Simulation summary

Calculations on Cl interstitial near the amorphous SiO2/amorphous InGaZnO4 interface (on the a-InGaZnO4 side, 0.1 Å from interface 2, bonds: 1 O at charge +1, 1 In and 1 Si at charge -1) with HISS (remark: one site in one model; the same calculation in HSE06 missed its lab check) yield a +1/-1 CTL referenced to the VBM of amorphous InGaZnO4 of 1.91 eV.